Q: What does r²SCAN+rVV10 with HSE06 band edges give for substitutional N on the Se site (N_Se) in chalcopyrite AgInSe2 (space group I-42d, no. 122) (at the allowed chemical potentials that minimize its formation energy)?
A: The formation energy (charge 0, Fermi level at VBM) is 3.72 eV and the formation energy (charge -1, Fermi level at VBM) is 3.77 eV.

Q: What does r²SCAN with HSE06 band edges give for substitutional N on the O site (N_O) in Lu2WO6 (space group P2_12_12_1, no. 19) (4a site at x = 0.18, y = 0.64, z = 0.82, growth conditions giving the lowest defect formation energy) (remark: further charges may be stable)?
A: The formation energy (charge +3, Fermi level at VBM) is -2.11 eV, the formation energy (charge +2, Fermi level at VBM) is -0.99 eV, the formation energy (charge +1, Fermi level at VBM) is 0.74 eV, the formation energy (charge 0, Fermi level at VBM) is 2.52 eV and the formation energy (charge -1, Fermi level at VBM) is 4.68 eV.

Task: estimate the r²SCAN with HSE06 band edges result for a vacant Si site (Vac_Si) in defect zinc blende Si3P4 (at the allowed chemical potentials that minimize its formation energy) (remark: further charges may be stable).
Answer: formation energy (charge +3, Fermi level at VBM) 2.44 eV, formation energy (charge 0, Fermi level at VBM) 1.56 eV and formation energy (charge -1, Fermi level at VBM) 3.36 eV

Q: What does r²SCAN with HSE06 band edges give for substitutional S on the As site (S_As) in Ca3Ge2As4 (space group P2_1/c, no. 14) (Wyckoff position 4e (0.0, 0.56, 0.75), at the chemical potential limit most favorable to the defect) (remark: further charges may be stable)?
A: The formation energy (charge +1, Fermi level at VBM) is 0.47 eV and the formation energy (charge -1, Fermi level at VBM) is 2.37 eV.

Q: What does r²SCAN with HSE06 band edges give for substitutional Cl on the O site (Cl_O) in Li4WO5 (space group P-1, no. 2) (Wyckoff position 2i (0.28, 0.01, 0.25), at the chemical potential limit that most favours the defect) (remark: further charges may be stable)?
A: The formation energy (charge +1, Fermi level at VBM) is -1.71 eV, the formation energy (charge 0, Fermi level at VBM) is 2.20 eV and the formation energy (charge -1, Fermi level at VBM) is 6.81 eV.

Q: What does r²SCAN with HSE06 band edges give for Bi vacancy in Ca2Bi2O5 (space group P21/c) (in the growth that favours it most) (remark: By its imaginary polar vibration the perfect crystal would distort at 0 K, and these numbers are for the undistorted form)?
A: The formation energy (charge +1, Fermi level at VBM) is 2.44 eV, the formation energy (charge -1, Fermi level at VBM) is 3.17 eV, the formation energy (charge -2, Fermi level at VBM) is 3.83 eV and the formation energy (charge -3, Fermi level at VBM) is 4.89 eV.

Task: estimate the r²SCAN with HSE06 band edges result for substitutional Li on the Ca site (Li_Ca) in CaGaO(BO3) (space group Ccc2, no. 37) (at the allowed chemical potentials that minimize its formation energy).
Answer: formation energy (charge +1, Fermi level at VBM) 2.25 eV, formation energy (charge 0, Fermi level at VBM) 2.39 eV and formation energy (charge -1, Fermi level at VBM) 4.40 eV

Task: estimate the r²SCAN with HSE06 band edges result for a N-on-Si antisite defect (N_Si) in β-NaFeO2-type MgSiN2 (at the allowed chemical potentials that minimize its formation energy).
Answer: formation energy (charge +1, Fermi level at VBM) 6.28 eV, formation energy (charge 0, Fermi level at VBM) 8.12 eV, formation energy (charge -1, Fermi level at VBM) 10.98 eV, formation energy (charge -2, Fermi level at VBM) 14.96 eV and formation energy (charge -3, Fermi level at VBM) 19.98 eV

Q: What does r²SCAN with HSE06 band edges give for an interstitial H atom (H_i) in alpha-quartz GeO2 (at the allowed chemical potentials that minimize its formation energy)?
A: The formation energy (charge +1, Fermi level at VBM) is -2.58 eV and the formation energy (charge -1, Fermi level at VBM) is 7.14 eV.

Q: What does r²SCAN+rVV10 with HSE06 band edges give for Pb on Bi's site in LaBi3Se6 (space group P21/m) (site 2e at 0.34 0.25 0.44, in the growth that favours it most) (remark: further charges may be stable)?
A: The formation energy (charge +1, Fermi level at VBM) is 1.75 eV and the formation energy (charge -1, Fermi level at VBM) is 1.00 eV.

Task: estimate the r²SCAN+rVV10 with HSE06 band edges result for a Zn-on-Cu antisite defect (Zn_Cu) in AgCuZnSnTe4 (space group I-4, no. 82) (at the allowed chemical potentials that minimize its formation energy).
Answer: formation energy (charge +1, Fermi level at VBM) 0.15 eV and formation energy (charge 0, Fermi level at VBM) 0.58 eV

Q: What does r²SCAN with HSE06 band edges give for substitutional C on the As site (C_As) in PtSi3As2 (space group P1, no. 1) (1a site at x = 0.94, y = 0.56, z = 0.59, growth conditions giving the lowest defect formation energy)?
A: The formation energy (charge 0, Fermi level at VBM) is 2.47 eV and the formation energy (charge -1, Fermi level at VBM) is 2.48 eV.